Formula, Symmetry, System, Theory, Result
rhombohedral Mn3Ge2, R-3m, -, PET-OMat-S (machine-learned potential), K_0 102 GPa
rhombohedral NaAlPb2O6, R3, "neutral aluminum antisite on the lead site (site 2 of 2), 40-atom simulation cell", DFT-r2SCAN, mean outward NN displacement Δr around the defect -0.208 angstrom; largest displacement magnitude among host-lattice atoms 0.270 angstrom